Calculated properties

| Compound | Space group | Method | Remark | Heat of formation [eV/atom] | measured |
|---|---|---|---|---|---|
| trigonal SrAlGaGe2O8 | P3 | DFT (PBEsol) | - | -2.26 | - |
| monoclinic AgAlSnTe2S2 | C2 | DFT-LDA | doubtful: it includes the strain energy of another functional's geometry | -0.39 | - |
| tetragonal MgHgF4 | P4/mmm | SevenNet-0 (machine-learned potential) | - | -2.31 | - |
| rhombohedral BaCa2Si6 | R-3 | DFT-LDA | - | -0.42 | - |
| tetragonal HfTaNb2Ge2 | I4mm | PET-MAD-S 1.6 (machine-learned potential) | - | -0.52 | - |
| orthorhombic Y3GaSe2 | Immm | MS-B86bl | doubtful: it includes the strain energy of another functional's geometry | -1.48 | - |
| monoclinic Na2LaSbTe4 | P2/m | DFT-LDA | doubtful: it includes the strain energy of another functional's geometry | -0.86 | - |
| monoclinic Sr2Bi2O2S3 | C2/m | r2SCAN+rVV10 | - | -1.79 | - |
| monoclinic NaAsS2 | Pm | WC | - | -0.63 | - |
| tetragonal SnNb2GaSb2 | P-4m2 | MS2 | doubtful: it includes the strain energy of another functional's geometry | -0.37 | - |
| Cu3SbSe4 | P-43m | r2SCAN meta-GGA | - | -0.23 | Cu3SbSe4 (I-42m): formation enthalpy -178.6 kJ/mol, or -0.2314 eV/atom (298 K, EMF) |
| rhombohedral ScLiO2 | R-3m | RPA@r2SCAN | - | -3.10 | - |
| rhombohedral MgCd3STe3 | R3m | PET-OMat-S (machine-learned potential) | - | -0.58 | - |
| tetragonal Ta2Ti2Ru | I4/mmm | r2SCAN-L | doubtful: it includes the strain energy of another functional's geometry | -0.16 | - |
| tetragonal SrZnPdGe2 | I-4m2 | BLYP | - | -0.52 | - |
| LiZrPdIn | F-43m | DFT (PBEsol) | - | -0.61 | - |